The (10-10) surface of LuAgSn (P63mc) (8.0 Å film) was studied in HISS, where its calculated E_gap equals 0.0 eV. A (010)-oriented slab of ScTiGe4 (approximately 9 Å thick, indexed in the unit cell of the ordered structure) was studied in HSE06, where its calculated E_gap equals 0.0 eV. A substitutional Zr impurity at the Ti site (ZrTi) (14-fold site) in Ti5Si4 (P41212) (substituted fraction x = 1/20) was studied in r2SCAN, where its cell parameter a equals 6.718 Å, its cell parameter along the c axis equals 12.21 Å, its average distance from the impurity site to the 14 nearest atoms equals 2.881 Å and its relative variation of the volume per atom equals 1.415 %. Within optB86b-vdW, a sheet of SnPtO4 (C2/m) (1 layer) is found to have an E_vac − E_CBM of 5.3 eV. SrCa2Cu9 (C2/m) was studied in r2SCAN, where its density of states within about 0.4 eV of the Fermi energy equals 0.419 states/eV per atom. Within PBEsol, a neutral Pt-on-Mg antisite defect (PtMg) (site 1 of 2) in Mg3Pt12Ge (P4/mmm) (32 atoms per supercell, pure elements as reference) is found to have a formation enthalpy of 2.3 eV. Al5InP2As3Sb (Pmm2) was studied in PET-OMAD-S (machine-learned potential), where its longitudinal sound speed in the polycrystalline material equals 5.361 km/s, its transverse acoustic velocity vT in polycrystalline form equals 2.946 km/s and its θD from the mean sound velocity equals 340.2 K. Within MS0, a substitutional Ge impurity at the Sn site (GeSn) (site 4 of 4) in SrMg2Sn4 (P-1) (substituted fraction x = 1/16) is found to have a density of states within about 0.4 eV of the Fermi energy of 0.387 states/eV per atom. The (010) face of CaBiO3 (P21/c) (6.0 Å slab) was studied in HISS, where its E_vac − E_CBM equals 4.0 eV. A 2D sheet of CdPSe2S (C2/m) (1L) was studied in rVV10, where its hole effective mass (harmonic mean over directions) equals 0.568 m₀. Within PBEsol, the (11-20) surface of Cr2GaC (R-3m) (7.1 Å film) (remark: doubtful: differences from other cells or methods may come from unequal k-meshes, smearings or other settings) is found to have a maximum local spin moment of 1.981 μ_B. Within MS1, the (010) surface of Mg2ZnO3 (Ama2) (7.9 Å film) (remark: doubtful: it includes the strain energy of another functional's geometry) is found to have an E_surf of 0.8 J/m2. Within PBEsol, the (100) face of Pb3S2Se (Immm) (8.4 Å slab) is found to have an E_surf of 0.4 J/m2. Mn5Co (Cmmm) was studied in LDA+SOC, where its calculated E_gap equals 0.0 eV. ScCrS3 (R-3) was studied in HSE06, where its calculated widest gap in the density of states around EF equals 1.770 eV, its calculated HOMO-LUMO gap equals 1.770 eV and its maximum local spin moment equals 2.960 μ_B. Cu3AgAl4O8 (R-3m) was studied in DD-PBE0, where its calculated E_gap equals 3.5 eV. A substitutional Mg impurity at the In site (MgIn) in Au2InAl3 (P-4m2) (substituted fraction x = 1/4) was studied in r2SCAN, where its ΔE_sub equals -0.5 eV. Within r2SCAN, the (11-20) face of Ba2PtPdGa6 (R-3m) (9.8 Å slab) (remark: doubtful: the cell's symmetry or starting geometry may have kept it from a lower structure) is found to have an E_surf of 0.8 J/m2. A neutral vacant Ni site (VNi) (site 1 of 2) in RuPtNi2Al4 (P4/mmm) (32 atoms per supercell, pure elements as reference) was studied in PBEsol, where its formation enthalpy equals 0.8 eV. Within r2SCAN, TaMo2CN2 (P-6m2) is found to have a cell parameter a of 2.910 Å and a cell parameter along the c axis of 8.498 Å. Within LDA, P substituting for S (site 3 of 4) in Cd4HgS4Te (Cm) (1 in 12) is found to have a calculated HOMO-LUMO gap of 0.000 eV. The (11-20) face of CrAlF6 (R-3) (9.9 Å slab) was studied in SevenNet-0 (machine-learned potential), where its E_surf equals 0.8 J/m2. Within PBEsol, the (100) face of In4AlN5 (I-4m2) (6.9 Å slab) (remark: doubtful: the cells may differ in a second way, such as a distortion that only some of them made, so their differences needn't come from the stated change) is found to have an IP of 5.3 eV. Within r2SCAN, YAl3C3 (P63/mmc) is found to have a calculated widest gap in the density of states around EF of 0.219 eV and a calculated HOMO-LUMO gap of 0.219 eV. Within LDA, Hf substituting for Pt in PtIn2 (Fm-3m) (1 in 8) is found to have a density of states within about 0.4 eV of the Fermi energy of 0.443 states/eV per atom. Within PET-OMat-S (machine-learned potential), a neutral vacant Cr site (VCr) in AuInCr4S8 (F-43m) (28 atoms per supercell, pure elements as reference) is found to have a formation enthalpy of 3.3 eV. The (10-10) face of CsSnBi (P63mc) (4.0 Å slab) was studied in HSE03, where its calculated minimum direct band gap equals 0.621 eV. Within MACE-MPA-0 (machine-learned potential), BaAg4Zn (P-6m2) is found to have a G_Hill of 17.40 GPa, a Hill Young's modulus EH of 46.54 GPa, an elastic stiffness c11 of 65.82 GPa, an elastic stiffness c12 of 33.25 GPa, an elastic stiffness c13 of 38.83 GPa and an elastic stiffness c33 of 80.68 GPa. Within HSE06, a substitutional Sn impurity at the Bi site (SnBi) in RbGaBiH (P3m1) (substituted fraction x = 1/9) is found to have a calculated widest gap in the density of states around EF of 0.282 eV and a calculated HOMO-LUMO gap of 0.000 eV. Within HSE06, W2MoVO8 (Cmm2) is found to have a calculated E_gap of 0.0 eV. TiCu7Au2 (C2/m) was studied in PBEsol, where its calculated E_gap equals 0.0 eV. Within PBEsol, CaMgMo2O8 (P2) (remark: doubtful) is found to have a hole effective mass (harmonic mean over directions) of 2.838 m₀.